{"compound": "reaction Ir(acac)3* → Ir(CH₃C(O)CC(CH₃)O)(acac)2* + H* on Ir(111) precovered with 23.0 B per nm²", "system": "1.61 nm² cell, acac: acetylacetonate", "method": "r2SCAN+rVV10//rev-vdW-DF2", "remark": "the same calculation in rev-vdW-DF2 missed its lab check on clean surfaces' barriers; the layer has a lower arrangement that the search missed; the barrier may be too high, as the path starts above the reactants' lowest state; the search may have missed a lower arrangement of the layer", "activation barrier from the adsorbed reactant [eV]": 1.61, "energy of the transition state relative to the gas-phase reactant [eV]": -0.62, "energy of the transition state less that on the clean surface, both relative to the gas [eV]": 1.94}